r²SCAN+rVV10 shifted to the HSE06 gap gives orthorhombic C<sub>6</sub>H<sub>6</sub>O<sub>7</sub> [P2<sub>1</sub>2<sub>1</sub>2<sub>1</sub>, orthorhombic] a real part of the refractive index for E ∥ a at 589 nm of 1.71, an index of refraction for b-polarized light (589 nm) of 1.56 and a n (E ∥ c, λ = 589 nm) of 1.56. r²SCAN gives Er2Ni2Sn [P4/mbm] an Er 5d partial density of states at the Fermi level per eV per Er atom of 0.57, a Ni 3d partial density of states at the Fermi level per eV per Ni atom of 0.36, a Sn 5s partial density of states at the Fermi level per eV per Sn atom of 0.027 and a Sn 5p partial density of states at the Fermi level per eV per Sn atom of 0.36.